1. 4H-silicon carbide (P6_3mc), hafnium dopant on a silicon site (Hf_Si), 1×10²⁰ cm⁻³ neutral defects on silicon k sites in 4H: HSE06 (partly with r²SCAN force constants) + T-matrix and Boltzmann transport (remark: the same calculation in r2SCAN missed its lab check; from a small supercell, whose images affect the defect strongly) κ_lat perpendicular to c at 300 K 146 W/m-K, c-axis lattice thermal conductivity κ_L at 300 K 126 W/m-K